First-principles data

With DFT (PBE), we obtain for hexagonal close-packed Pd (remark: doubtful) an electronic DOS in a window of about ±0.4 eV centered on the Fermi energy of 1.783 states/eV per atom.
Calculations on HfZrSn2S4Se4 (P3m1) (1 + 1 superlattice) with rev-vdW-DF2 yield an electron band mass of 0.53 m_e.
With PET-OMat-S (machine-learned potential), we obtain for CoNiGe₄ (P4/mmm, no. 123) a Voigt–Reuss–Hill shear modulus of 34.53 GPa, an E_Hill of 94.87 GPa, an elastic stiffness constant C11 of 168.4 GPa, an elastic stiffness constant C12 of 109.3 GPa, an elastic stiffness constant C13 of 98.90 GPa and an elastic stiffness constant C33 of 177.3 GPa.
Calculations on Au₃CuSb₄ (P2/m, no. 10) with r²SCAN+rVV10 (remark: doubtful: it includes the strain energy of another functional's geometry) yield a ΔEf of 0.02 eV atom⁻¹.
With PET-OMAD-S (machine-learned potential), we obtain for AgPtCuAl (P4/mmm, no. 123) ((1+1) SL) a V/N of 14.2 Å3/atom.
Calculations on Fe4CoCuNi2 (P4/mmm) (2 + 2 superlattice) with MACE-MPA-0 (machine-learned potential) yield a ΔEf of 0.03 eV atom⁻¹.
Calculations on a sheet of PbI2 (two layers, parallel, I over a deeper I) with PBE+D3(BJ) yield a conduction band minimum below the vacuum level of 3.81 eV.
With PBE+D3(BJ), we obtain for a 2D slab of SnS₂ (180°-twisted bilayer with S directly above non-interfacial S) an ionization potential of 6.70 eV.
With SCAN, we obtain for a 2D slab of Sb₂Se₂Te a conduction band minimum below the vacuum level of 4.72 eV.
With PBE+D3(BJ), we obtain for CdZnTe₂ (P3m1, no. 156) (remark: doubtful: it includes the strain energy of another functional's geometry) a ΔEf of -0.33 eV atom⁻¹.
Calculations on AlW2 (Fmmm) with EAM (force field) (remark: doubtful: it relaxed to a cell whose proportions differ from the given one's by over 8%) yield a bulk modulus K of 149 GPa.
Calculations on A-type Y₂O₃ (P3̄m1, no. 164) with DFT (PBE) yield an electron band mass of 0.79 m_e.